First-principles data

At the WC level, the (001) surface plane of Al2Ni3Co2 (space group C2/m, No. 12) (11.2 Å thick film) shows a net magnetic moment μ of 0.5 Bohr magnetons per atom. According to r2SCAN, the point defect Rh_In in zinc-blende indium(III) nitride (substitution level 1/16) (remark: doubtful) has a total magnetic moment per cell of 1.038 μ_B and a maximum atom-resolved spin moment of 0.608 μ_B. At the r2SCAN level, Pb6S5 (space group C2/m, No. 12) shows a Debye temperature (elastic) of 175.1 K. According to r2SCAN+SOC, the point defect V_Sn^{0} in Sn3Zr5Si (space group P63/mcm, No. 193) (pure-element reservoirs, 36-atom supercell) (remark: doubtful: it includes the strain energy of another functional's geometry) has a ΔE_f of 3.9 eV. At the HSE06 level, the (11-20) surface of MgTi2C (space group R-3m) (6.1 Å film) (remark: doubtful: it includes the strain energy of another functional's geometry) shows a surface formation energy of 2.3 J m-2. According to PET-MAD-S 1.6 (machine-learned potential), HfCs2Cl4Br2 (space group C2/m, No. 12) has a cell volume per atom of 33 Å³ per atom. According to MN12-SX, Te substituting for Se (4-fold site) in La2Se3 (space group P21/m) (1 in 24) has a calculated largest gap near E_F of 1.404 eV and a calculated E_LUMO − E_HOMO of 1.404 eV. As measured, undoped La2Se3 (I-43d) has a band gap of 2.3 eV. At the r2SCAN level, the (100) surface of β-PbO2 (space group P42/mnm) (12.5 Å film) shows a surface formation energy of 0.9 J m-2.